Mg2SnSe4 (P2/m), point defect Ag_i
functional: DFT (r2SCAN)
remark: in a cell of 49 atoms
V(host + one Ag atom) − V(host): 7.9 Å3

HgIn2SnSe2S4 (I41/amd), point defect Ag_i
functional: r2SCAN+rVV10
V(host + one Ag atom) − V(host): 4.0 Å3
change in the cell's net magnetic moment due to a single silver interstitial: 0.00 Bohr magnetons